Computed values

1. single Co adatom on fcc Co(100): r²SCAN+rVV10 (remark: this method missed its lab check on metal adatoms) energy change on adsorbing an isolated atom on the surface (negative if bound) -3.904 eV
2. gas-phase dissociation AlMe(SiMe3)⁻ → Al(SiMe3)⁻ + CH3: ωB97M-V//ωB97X-D3(BJ) (remark: not checked against measurements) dissociation energy at 0 K 2.80 eV
3. non-crystalline CaSi2, rapidly cooled from the liquid state: DFT (PBEsol) (remark: a learned potential made the glass) shortest Ca–Ca nearest-neighbor distance 3.27 angstrom, minimum Ca–Si nearest-neighbour separation 2.79 angstrom, shortest Si–Si nearest-neighbor distance 2.29 angstrom
4. V_O defect in the interface region of a-SiO2 on a-InGaZnO4, 0.8 Å into the amorphous InGaZnO4 from interface 1, total charge +2, reaction: among the atoms of H in the O vacancy + H on a nearby anion, a step that breaks In-O, Zn-O, Zn-O, O-H and Si-H and forms Ga-O, In-O, Zn-O, O-H and Si-H: HSE06 + transition-state theory with a kT/h prefactor (remark: one path at one site in one model; a more direct path may be much lower; an end point may not be fully relaxed; may include a change elsewhere in the stack; more than one step, with one saddle converged; not checked against measurements) log10 kr (s⁻¹, ZPE-corrected, T = 125 °C) 1.0, log10 kr (s⁻¹, ZPE-corrected, T = 400 °C) 6.1
5. O vacancy near where SiO2 meets the (1-100) face of 4H-SiC, at a depth of 0.3 Å in amorphous SiO2 from interface 2, 2-fold coordinated by Si: HSE06 hybrid DFT (remark: one site in one model) total spin magnetic moment (q = +1) 1 Bohr magnetons, shortest Si-Si distance across the vacancy in charge state +1 2.98 angstrom, highest Hirshfeld atomic spin density, on Si, q = +1 0.30 Bohr magnetons
6. the gas-phase protolysis Ni(CH2CHCH2)Cp + CH3OH → Ni(CH3O)Cp + CH3CHCH2: ωB97X-D3(BJ) length of the newly formed Ni–O bond in the first product 1.74 angstrom, first-product Mayer bond order for the newly created Ni–O bond 0.97, first product's Hirshfeld charge on nickel 0.31 e, H-C distance (new bond, second product) 1.10 angstrom, H-C Mayer BO (bond formed, product 2) 0.96
7. amorphous In-Ga oxide (In:Ga = 3:1), In atom (bonded to 5 O; to 6 O without the defect; 2.65 Å from the defect) at interstitial H (charge -1; as a hydroxyl; nearest metals In at 2.7 Å, In at 2.7 Å, In at 2.7 Å, Ga at 2.8 Å and In at 3.2 Å): LAK on r²SCAN geometries (remark: such values missed their lab check, which had only other elements; a learned potential made the glass; metals trap two of the electrons, and in HSE06 such forms are almost never as stable as charge +1; includes a lasting rearrangement of the glass) ¹¹⁵In NQCC (C_Q) -117 MHz
8. low-density non-crystalline SiO2, one HCl molecule, at the minimum-energy site of one simulation cell, centre 3.21 Å from the closest atom of the guest-free glass, closest contact H···O = 1.95 Å: r²SCAN on r²SCAN+rVV10 geometries (remark: not checked against measurements; the glass is a bond-switching model) incorporation energy relative to the isolated gas species (negative if bound) -0.19 eV